Simulation summary

Formula & Case & Functional & Remark & Result \\
\hline
α-cristobalite SiO2(101) with 4.9 single silanols per nm² & Ta atom (in C6H21HfN3O4Ta; bonded to 4 O, and to 2 O of the surface) of the adsorbed product of the step Ta-O-H* + Hf(NMe2)4 → Ta-O-Hf(NMe2)3* + HNMe2 (earlier: TaCl5 binds at O-H and loses Cl as HCl, then H2O replaces the grafted group's Cl with OH, releasing HCl (four times)), coverage 0.61 per nm² & r2SCAN ΔSCF on r2SCAN+rVV10 geometries & not checked against measurements; the product may have lower forms; less sure for a transition metal in a compound & initial-state contribution to the tantalum 4f7/2 chemical shift from tantalum with 5 bonded chlorine neighbours in TaCl$_{5}$ vapour -1.71 eV \\
amorphous Si$_{3}$N$_{4}$ surface with 4.3 NH$_{2}$ and 4.3 NH groups per nm² & Ta atom (bonded to 5 Cl, and to N of the surface) of intact adsorbed TaCl5, coverage 0.86 × 10¹⁴ cm⁻² & r2SCAN ΔSCF on r2SCAN+rVV10 geometries & not checked against measurements; one small patch, and a learned potential made the glass; the surface is metastable, as it has a lower form; a bond of the surface opens; less sure for a transition metal in a compound & initial-state contribution to the tantalum 4f7/2 chemical shift from tantalum with 5 bonded chlorine neighbours in TaCl$_{5}$ vapour -2.10 eV \\
Ru(0001), with a full layer of H in fcc hollows & Ta atom (in C10H31N5Ta, which has no bond to the surface; bonded to 5 N) of reacted Ta(NMe2)5 (turned into C10H31N5Ta (with H from the slab, with no bond to the surface)), coverage 0.99 per nm² & r2SCAN ΔSCF on r2SCAN+rVV10 geometries & not checked against measurements; other products may be lower; less sure for a transition metal in a compound & initial-state part of the Ta 4f7/2 shift (relative to Ta bonded to 5 N in gaseous Ta(NMe2)5, after adding the adsorbate-free surface's work function) 3.08 eV \\
bare Si(100), with buckled dimers (p(2×2)) & Ta atom (bonded to 5 N) of intact adsorbed Ta(NMe2)5, coverage 0.85 per nm² & r2SCAN ΔSCF on r2SCAN+rVV10 geometries & not checked against measurements; partly dissociated, with a bond stretched by over 18%; at best metastable, as a reacted form is lower; less sure for a transition metal in a compound & initial-state part of the Ta 4f7/2 shift (relative to Ta bonded to 5 N in gaseous Ta(NMe2)5) 3.74 eV \\
a-InGaZnO$_{4}$ (6.9 OH/nm²) & Ta atom (in Cl3HOTa; bonded to O and 3 Cl, and to 2 O of the surface) of the adsorbed product of the step O-TaCl4* + H2O → O-TaCl3(OH)* + HCl (earlier: TaCl5 binds at O-H and loses Cl as HCl), coverage 0.86 × 10¹⁴ cm⁻² & r2SCAN ΔSCF on r2SCAN+rVV10 geometries & not checked against measurements; one small patch, and a learned potential made the glass; the surface is metastable, as it has a lower form; the product may have lower forms; less sure for a transition metal in a compound & initial-state contribution to the tantalum 4f7/2 chemical shift from tantalum with 5 bonded chlorine neighbours in TaCl$_{5}$ vapour -1.23 eV \\